Computed values

HSE06+D3(BJ) predicts that In2Ga2STe3 in P3m1 (+1.5% biaxial strain in the (0001) plane) has a theoretical smallest direct gap of 0.724 eV, an energy relative to the unstrained cell of 3.327 meV/atom and a mean in-plane stress, positive in tension of 1.291 GPa.